Compound	Case	Theory	Remark	Result
unsupported 6-cation-layer Hf0.5Zr0.5O2 (-111) slab cleaved from the monoclinic P21/c phase	Hf and Zr in alternate planes, bare, doped with 1 La for Hf and 1 interstitial H per 44 Å² cell, dopants in the middle layers	LDA on r2SCAN+rVV10 geometries	not checked against measurements	energy of solution of hexagonal La2O3 with uptake of H2O and formation of monoclinic HfO2 0.475 eV per La; unsigned change in vacuum-level step relative to the undoped film 0.59 eV
B diffusion in the fcc Rh matrix, away from grain boundaries	-	r²SCAN	this method missed its lab check	activation enthalpy of diffusion, including any defect formation enthalpy 2.17 eV
clean Si(001)-2×1 with rebonded SB steps	reaction SiH3CH3(g) → SiH2CH3* + H* (dissociative adsorption) at two neighbouring rebonded atoms at a step's foot (bare Si and bare Si), 4.73 nm² cell	RPBE//r2SCAN+rVV10	r2SCAN+rVV10 missed its lab check on barriers; other bonds change too; the steps were kept buckled, though a level form with spins is lower in some methods	Ea (relative to the adsorbed state) 0.21 eV
MoO2I2* + H* → MoO2I* + HI* on Mo(321)	-	rev-vdW-DF2	this method missed its lab check; only an estimate, as no saddle converged; the top lies below the separated reactants or products	ΔE‡ from the separately adsorbed reactants 2.16 eV